DFT results

With harmonic transition-state theory on rev-vdW-DF2, we obtain for cleavage of hydrogen from surface-bound CH₂N, with HCN and H both staying adsorbed, on tetragonal MoSi₂(112) terminated by silicon (remark: this method missed its lab check on barriers; the surface itself rearranges; the barrier may be too low, as DFT didn't follow the whole path) a log10 of the backward rate constant in s⁻¹ (300 °C, per site at unit coverages) of 2.8.

With harmonic transition-state theory on rev-vdW-DF2, we obtain for the reaction Al(CH3)3* + RuOF4* → Al(CH3)3F* + RuOF3* on Ru(0001) (remark: this method missed its lab check on barriers; a bond is so stretched that an adsorbate may be little more than its pieces; a pose with a barely broken bond is lower; only an estimate, as no saddle converged) a log10 of the backward rate constant in s⁻¹ (300 °C, per site at unit coverages) of -3.8.

With harmonic transition-state theory on optB88-vdW//rev-vdW-DF2, we obtain for the reaction SiIN(CH3)2* → SiN(CH3)2* + I* on Si/Ti-terminated C54-TiSi2(131) (axes a < b < c) (remark: the same calculation in rev-vdW-DF2 missed its lab check on barriers; the barrier may be far too high, as the path may not begin at the reactant's lowest pose; the path may not begin at the reactant's pose; the saddle is mainly another motion than the bond's breaking) a log10 of the backward rate constant in s⁻¹ (300 °C, per site at unit coverages) of -1.8.

With harmonic transition-state theory on optB88-vdW//rev-vdW-DF2, we obtain for the dissociation of adsorbed MoO₂Br₂ into adsorbed MoOBr₂ and O on Mo(321) (remark: the same calculation in rev-vdW-DF2 missed its lab check on barriers; a pose with a barely broken bond is lower; it probably has a faster way to split; further bonds break past the saddle) a log10 of the backward rate constant in s⁻¹ (300 °C, per site at unit coverages) of 8.6.

Calculations on the transfer of one hydrogen atom from adsorbed Mo(NH)Br₃ to the Mo/N-terminated β-Mo₂N(001) surface to leave adsorbed MoNBr₃ with harmonic transition-state theory on rev-vdW-DF2 (remark: this method missed its lab check on barriers) yield a log10 of the backward rate constant in s⁻¹ (300 °C, per site at unit coverages) of 3.0.

Calculations on the reaction AlCpI2* → AlI2* + (Cp)* on Al/Co-terminated CoAl(110) with harmonic transition-state theory on optB88-vdW//rev-vdW-DF2 (remark: the same calculation in rev-vdW-DF2 missed its lab check on barriers; a bond is so stretched that an adsorbate may be little more than its pieces; the barrier may be far too high, as the path may not begin at the reactant's lowest pose; only an estimate, as no saddle converged) yield a log10 of the backward rate constant in s⁻¹ (300 °C, per site at unit coverages) of 9.4.

Calculations on RhH(PF₃)₂(a) → RhH(PF₃)(a) + PF₃(a) on the rhodium (111) surface with harmonic transition-state theory on rev-vdW-DF2 (remark: this method missed its lab check on barriers; a ligand is bound by another atom than usual) yield a log10 of the backward rate constant in s⁻¹ (300 °C, per site at unit coverages) of 10.7.

Calculations on the surface step Al(C₂H₅)₂* + CuCl* → Al(C₂H₅)₂Cl* + Cu* on the aluminum-terminated (001) face of θ-CuAl₂ with harmonic transition-state theory on RPBE//rev-vdW-DF2 (remark: the surface itself rearranges) yield a log10 of the backward rate constant in s⁻¹ (300 °C, per site at unit coverages) of 5.8.

With harmonic transition-state theory on rev-vdW-DF2, we obtain for the reaction HBr* → Br* + H* on Al/Sc-terminated Al3Sc(111) (remark: this method missed its lab check on barriers; the saddle is mainly another motion than the bond's breaking) a log10 of the backward rate constant in s⁻¹ (300 °C, per site at unit coverages) of -2.6 and a log10 of the reaction probability per collision from the gas (300 °C) of 0.0.